- zinc-blende SiGe (F-43m), Pt on Si's site, an ordered alloy, net spin 1 μB at charge +1 and 2 μB at charge 0: DD-r2SCAN (remark: the same atoms are lower as another defect; the spin is unsure) configuration-coordinate difference ΔQ between the q = +1 and q = 0 equilibrium geometries 1.97 amu^½ Å, maximum displacement of any atom between the q = +1 and q = 0 geometries 0.08 Å
- aqueous GeH(GeH3)(SiH3)-SiH3, before any attack on the bond shown by the dash: ωB97M-V/SMD//B3LYP-D4 WBI(Ge–Si_leaving) 0.99, IAO net charge q(Ge) of the central atom -0.08 e, intrinsic atomic orbital (IAO) charge of the departing silicon 0.45 e, highest occupied MO energy -9.432 eV, E(LUMO) (may correspond to a diffuse state) 1.057 eV